First-principles data

Within HSE06 hybrid DFT, Rh on the Al site (Rh(Al)) in corundum (alumina) (charge -3, spin 1/2, about C1 symmetry, nucleus: Al with 6 O at 1.77 to 2.04 Å, 3.02 Å from the atom with the most spin) (remark: this charge is never the stable one; the isotropic part lacks core polarization) is found to have an isotropic ²⁷Al hyperfine coupling a of 6.27 MHz and an axial ²⁷Al hyperfine coupling b (A∥ = a + 2b) of 0.80 MHz.
La on Zr's site next to W on Hf's site in HfZrO4 (space group Pc) (polar orthorhombic phase, Hf and Zr in alternate (001) planes, charge -1, spin 1, about C1 symmetry, nucleus: Hf with 7 O at 2.05 to 2.24 Å, 3.5 Å from the atom with the most spin) was studied in r2SCAN on HSE06 geometries (remark: hardly checked against measurements for such a metal; the isotropic part lacks core polarization), where its isotropic ¹⁷⁷Hf hyperfine coupling a equals 5.41 MHz and its axial ¹⁷⁷Hf hyperfine coupling b (A∥ = a + 2b) equals 0.30 MHz.
The ligand transfer F* + TiBr4 → Br* + TiFBr3, which hands Br to a top La atom (originally bonded to 9 F) on LaF3(0001) facet (1.33 nm² cell) was studied in r2SCAN+rVV10 (remark: not checked against measurements), where its adsorption energy before reaction (negative if bound) equals -1.30 eV.
an extra W atom in hydrogenated amorphous silicon, with 10% H (mean over cells' lowest sites) was studied in r2SCAN meta-GGA (remark: not checked against measurements; a learned potential made the glass; charge or spin leaves the guest in some cells), where its transition level above valence band (+1/0) equals 0.36 eV.
a 2-atom Re cluster on hydroxylated monoclinic HfO2(-111), with 2.3 terminal OH and 2.3 bridging OH per nm² (lowest form found, including any reaction with the surface) was studied in rev-vdW-DF2 (remark: the same calculation in r2SCAN+rVV10 missed its lab check; it reacts with the surface, and a lower structure may well be missing), where its energy per atom relative to the bulk metal equals 4.12 eV and its binding energy per atom against free atoms (positive if bound) equals 3.96 eV.
Within HSE06 hybrid DFT, interstitial P in MgZnSe2 (space group P-4m2) (an ordered alloy) is found to have a distance from the P atom to its nearest neighbour, Zn (charge +1) of 2.27 Å, a distance from the P atom to its nearest neighbour, Se (charge 0) of 2.22 Å and a distance from the P atom to its nearest neighbour, Zn (charge -1) of 2.25 Å.
Within ωB97X-D3(BJ), the product complex of the gas-phase protolysis Ru(CH3)Cp(CO)2 + HI → Ru(CH3)I(CO)2 + CpH (singlet) is found to have a Ru-C distance (bond that the reaction breaks) of 2.17 Å, a Ru-C Mayer bond order (bond that the reaction breaks) of 2.06, a H-I distance (bond that the reaction breaks) of 2.74 Å, a H-I Mayer bond order (bond that the reaction breaks) of 0.00, a Ru-I distance (bond that the reaction forms) of 2.74 Å and a Ru-I Mayer bond order (bond that the reaction forms) of 0.82.
Within RPBE on rescaled PBEsol geometries, the step running along the [1-12] direction on the (110) facet of rhodium (space group Fm-3m) (unreconstructed, one layer high, from the vicinal (11 9 -1) surface with terraces 10.9 Å wide) (remark: rough, as it depends on the slab's thickness; such dipoles came out smaller than the few measured ones) is found to have a step dipole moment per period (positive if it lowers the work function) of -0.020 D.
Within r2SCAN meta-GGA, Si substituting for Ru at the coincidence interface of RuAl(110) with Si-terminated 3C-SiC(111) (one solute atom per 1.64 nm², matched at 13:20 surface cells, rotated by 16.1°, SiC strained by 0.8% and -1.3%) (remark: not checked against measurements; an idealized interface, with no sites tried inside the SiC; the host has moments that may be an artifact; includes a transfer of charge that parted faces wouldn't have) is found to have a free-surface segregation energy from a substitutional site in bulk RuAl (negative if bound) (solute on the SiC fracture surface) of -1.01 eV.
An O atom (bonded to 1 In and 2 Ga at 1.86 to 2.22 Å) in non-crystalline In-Ga oxide of metal composition In:Ga = 1:5 (defect-free, quenched sample 6) was studied in r2SCAN with semicore states (remark: such values missed their lab check; a learned potential made the glass), where its quadrupole coupling C_Q of ¹⁷O equals 4.85 MHz.
Within BEEF-vdW on rev-vdW-DF2 geometries, an ordered monolayer of the amine C12H27N (R-NH2 → RNH2*, R = dodecyl) on pristine Ni(111) (4.81 molecules per nm², 1 per cell) (remark: not checked against measurements) is found to have a reaction energy per molecule (from the uncoated surface and the gas, negative if favourable) of -1.25 eV and a work function of the uncoated surface of 5.28 eV.
The reaction Ta-N + CH3OH → Ta-OCH3 + H-N of one molecule with one Ta-N bond in amorphous phase of Ta3N5 (at one 2.09 Å bond picked as typical, with the attacked Ta bonded to 5 N, and the leaving N to 4 Ta at angles of 97°, 99° and 148° to the bond) was studied in PBE0-D3(BJ) on r2SCAN+rVV10 geometries (remark: the same calculation in r2SCAN+rVV10 missed its lab check on reaction energies; a learned potential made the glass; other bonds change too; the search is unsure in glasses with a metal; the molecule splits at another bond first; the attacked bond doesn't fully break), where its reaction energy (from the free gas and the empty glass, negative if favourable) equals 2.22 eV.
The complex formed by C on the Si site and Hf on the Si site (C(Si)–Hf(Si)) in β-silicon nitride (charge +1, spin 1/2, about C1 symmetry, nucleus: Si with 4 N at 1.70 to 1.77 Å, 3.28 Å from the atom with the most spin) was studied in HSE06 hybrid DFT (remark: the isotropic part lacks core polarization), where its isotropic ²⁹Si hyperfine coupling a equals 4.74 MHz and its axial ²⁹Si hyperfine coupling b (A∥ = a + 2b) equals -0.69 MHz.
The removal of one surface atom as Nb(g) on initially clean Nb(110) after adsorption of 9.8 S atoms per nm² (0.92 nm² cell) was studied in r2SCAN+rVV10 (remark: not checked against measurements; a rebuilt layer, which a real surface needn't reach; an upper bound), where its removal energy (at the easiest site found, with any ligands taken from the surface) equals 7.12 eV.
An O atom (bonded to 1 In, 1 Ga and 1 Zn; 2.91 Å from the defect) at an O vacancy holding one H (charge -1; as H on metal; the missing O was bonded to 1 In, 1 Ga and 1 Zn; nearest metals Zn at 1.7 Å, In at 2.0 Å, Ga at 2.6 Å, Ga at 3.4 Å and Ga at 3.6 Å) in non-crystalline InGaZnO4 formed by cooling at 3 kelvin per picosecond was studied in r2SCAN meta-GGA (remark: not checked against measurements; a learned potential made the glass; metals trap two of the electrons, and in HSE06 such forms are almost never as stable as charge +1; without the cell's charged background, about 0.2 eV higher per unit of positive charge; with the core hole its sign may differ), where its initial-state O 1s binding-energy shift (relative to its element's mean in the defect-free film) equals -0.02 eV and its initial-state O 1s binding-energy shift (relative to the same atom without the defect) equals 0.07 eV.
Within HSE06 on r2SCAN geometries, GaAlAs2:C (P-4m2, 6.25% of As sites, [C] = 1.4×10²¹ cm⁻³) (ordered alloy, periodic array of neutral dopants, at the undoped r2SCAN lattice, no spin-orbit coupling) (remark: not checked against measurements) is found to have a number of free holes per dopant of 1 and a calculated band gap of the undoped host of 1.824 eV.